r2SCAN+rVV10 gives the etch step SF6(g) → F (on 2 Zr) + SF5 (on 1 O and 1 Zr) (SF6 breaking its S-F bond) on clean monoclinic ZrO2(001) surface (in-plane supercell area: 1.07 nm2) (remark: not checked against measurements; the surface is metastable, as it has a lower form) an adsorption energy before reaction (negative if bound) of -0.44 eV and a reaction energy (from the separated reactants to the product) of -3.29 eV.